Computed values

Formula & Symmetry & Case & Method & Result \\
\hline
Y3Si2F & P-4m2 & neutral Y vacancy (16-fold site), 24-atom cell & DFT-PBE & N(E) within ~0.4 eV of E$_F$ 0.541 states/eV per atom \\
TiNbMn$_4$ & P6$_3$mc, No. 186 & - & DFT (LDA) & N(E) within ~0.4 eV of E$_F$ 1.380 states/eV per atom \\
TaNbSi$_2$C$_4$ & P3m1, No. 156 & Ga$_\text{Si}$ (site 1 of 2), 1/8 substitution & DFT-PBEsol & N(E) within ~0.4 eV of E$_F$ 0.335 states/eV per atom \\
ordered Ge$_{0.875}$Si$_{0.125}$ & R3, No. 146 & As$_\text{Ge}$ (site 2 of 3), 1/28 substitution & GFN1-xTB (tight binding) & N(E) within ~0.4 eV of E$_F$ 0.235 states/eV per atom \\
TaWS$_4$ & Pmma, No. 51 & - & PBE+D3(BJ) & N(E) within ~0.4 eV of E$_F$ 0.404 states/eV per atom \\
RhCo$_3$Ni$_4$Al$_8$ & P4/mmm, No. 123 & Cd$_\text{Al}$ (site 1 of 4), 12.5% Cd-doped & DFT (LDA) & N(E) within ~0.4 eV of E$_F$ 0.505 states/eV per atom \\
Rh & Fm-3m & Fe substituting for Rh, 12.5% Fe & DFT-PBEsol & N(E) within ~0.4 eV of E$_F$ 1.266 states/eV per atom; spin polarization near E$_F$ 10.89 %; total spin moment per cell 3.887 μ_B; maximum spin magnetic moment on a single atom 3.101 μ_B \\
InGa$_2$SbAs$_2$ & P3m1, No. 156 & Cd$_\text{Ga}$ (next to 1 As and 3 Sb), 25% Cd-doped & DFT (LDA) & N(E) within ~0.4 eV of E$_F$ 0.161 states/eV per atom \\